| Formula | Space group | Theory | Remark | Result |
|---|---|---|---|---|
| ScMn2SiC | Cmcm | DFT (r2SCAN) | - | single-crystal elastic constant C11 218 GPa; single-crystal elastic constant C12 125 GPa; single-crystal elastic constant C13 98.9 GPa; single-crystal elastic constant C22 260 GPa; single-crystal elastic constant C23 83.7 GPa; single-crystal elastic constant C33 312 GPa |
| MnPt6Al5 | C2/m | DFT (r2SCAN) | - | magnitude of the spin contribution to the manganese magnetic moment in the presence of SOC 4.05 Bohr magnetons |
| Y-Mg-Cu compound Y$_{4}$Mg$_{3}$Cu$_{2}$ | C2/m | DFT (r2SCAN) | - | number of electrons in occupied 4d states per Y atom 2.4; normalized first moment of the occupied Y 4d projected density of states about E$_{F}$ -1.34 eV; number of electrons in occupied 3d states per Cu atom 9.7; normalized first moment of the occupied Cu 3d projected density of states about E$_{F}$ -3.33 eV |
| O41 Sr7 Te12 V4 | P-1 | DFT (r2SCAN) | - | Bader volume averaged over Sr sites 16.7 Å^3; Bader volume averaged over V sites 7.7 Å^3; Bader volume averaged over Te sites 18.8 Å^3; Bader volume averaged over O sites 15.8 Å^3 |
| rubidium copper americium sulfide (RbCuAmS$_{3}$) | Cmcm | r2SCAN+rVV10 | - | magnitude of the spin contribution to the copper magnetic moment in the presence of SOC 0.21 Bohr magnetons; magnitude of the spin contribution to the americium magnetic moment in the presence of SOC 5.31 Bohr magnetons; magnitude of the spin contribution to the sulfur magnetic moment in the presence of SOC 0.15 Bohr magnetons |
| chromium manganese carbide (CrMn$_{2}$C) | P2$_{1}$/m | DFT (r2SCAN) | - | E$_{f}$ 0.09 eV atom⁻¹ |
| TiTaMnRu | F-43m | DFT (r2SCAN) | metallic, and in good metals electrons carry most of the heat | K/μ 2.04; P-wave velocity V$_{P}$ 5.98 km s⁻¹; transverse speed of sound 3.26 km s⁻¹; Debye velocity 3.64 km s⁻¹; θ$_{D}$ 445 K; κ$_{min}$ 1.2 W m⁻¹ K⁻¹ |
| C14H18Cl2HgN2 | P-4b2 | r2SCAN+rVV10 | - | splitting of the top two valence bands 0.00 eV |
| Sc-Ru-Cu compound Sc$_{4}$Ru$_{2}$Cu | R-3m | DFT (r2SCAN) | - | Bader volume averaged over Sc sites 12.0 Å^3; Bader volume averaged over Ru sites 31.3 Å^3; Bader volume averaged over Cu sites 18.1 Å^3 |
| LaRu2RhGa4 | R-3m | DFT (r2SCAN) | - | electric field gradient V$_{zz}$ at La 0.04 ×10²¹ V/m²; electric field gradient V$_{zz}$ at Ru 1.11 ×10²¹ V/m²; EFG asymmetry parameter η at the Ru site 0.00; modulus of the ruthenium nuclear quadrupole coupling e²Qq/h 12.3 MHz; highest-frequency Ru NQR line 3.69 MHz; electric field gradient V$_{zz}$ at Rh -2.84 ×10²¹ V/m² |
| BiCaMnO5 | P21/c | r2SCAN+U | - | N$_{v}$ at 300 K 1.6e+20 cm^-3; separation of the two highest valence bands in the VBM spin channel 0.01 eV; energy offset to the valence-band maximum of the other spin channel 1.02 eV |
| W-Cr-Ga compound WCr$_{2}$Ga | P4/mmm | DFT (r2SCAN) | - | g(E$_{F}$) 0.18 per eV per atom |